Computed values

Calculations on AlInO3 (space group No. 9) with BLYP yield an average volume per atom of 15.9 Å3/atom. As measured, BiFeO3 (R3c) at ambient pressure has an ordered moment of 3.75 μB (for Fe). With DFT-LDA, we obtain for super-tetragonal bismuth ferrite (at 3 GPa) a largest single-site spin moment (m_max) of 3.520 μ_B.